First-principles data

DFT-r2SCAN gives Ru₂BiO₆ in P3̄1m a lattice parameter along the a axis of 5.236 Å and a unit cell dimension c of 4.753 Å.
rVV10 predicts that a neutral Li antisite on the Os site in LiOsCl₆ in C2/m (32 atoms per supercell) has a total spin magnetic moment of the cell of 1 Bohr magnetons and a maximum atom-resolved spin moment of 1.600 Bohr magnetons.
DFT-PBEsol gives CdGePAs in I2₁2₁2₁ a formation energy per atom of -0.07 eV/atom.
r²SCAN+rVV10 gives Na₆CrFeSi₂C₂O₁₄ in Pm (remark: not the ground state) an average volume per atom of 11.3 Å3/atom.
DFT-r2SCAN gives Cl substituting for F in TiF3 in Pm-3m (1 in 24) a lattice parameter along the a axis of 3.882 Å, an average distance from the dopant site to its 2 nearest neighbors of 2.373 Å and a per-atom volume change ΔV/V_0 of -2.301 %.
DFT-PBEsol gives Sr₂Pd₃Au₃Ga₂ in C2/m a D(E) averaged from about 0.4 eV below to about 0.4 eV above E_F of 0.383 states/eV per atom.
HISS predicts that the (100) surface of BaRuIrAs2 in I-4m2 (4.1 Å film) has a calculated bandgap of 0.00 eV.
HSE06+D3(BJ) predicts that a free-standing 2D crystal of ordered W₀.₂Mo₀.₈SSe in Cm (2-layer) (remark: doubtful) has an electron affinity of 4.17 eV.
PET-OMAD-S (machine-learned potential) predicts that Pt₈Cu₃AgGa₄ in Immm has an average volume per atom of 14.1 Å3/atom.
rVV10 predicts that a free-standing 2D crystal of TaSn₃SSe₇ in Pm (1 layer thick) has a work function Φ of 5.45 eV.
DFT-HSE06 gives CsICl₆ in R3̄m a lattice parameter along the a axis of 10.39 Å, a unit cell dimension c of 9.106 Å, a volumetric mass density of 2.765 g/cc, an avg. NN distance r_NN of 2.627 Å and a shortest interatomic distance of 2.476 Å.
DFT-r2SCAN gives a RhPt₃(1 1 1) slab in Pm3̄m (9.0 Å thick) a surface energy σ of 1.83 J/m2.